First-principles data

Crystal; Symmetry; Theory; Transverse elastic wave velocity in the polycrystal [km s⁻¹]; Elastic-constant Debye temperature T_D [K]
tetragonal Rb₂RuCl₄Br₂; I4/mmm; DFT (PBEsol); 1.350; 148.0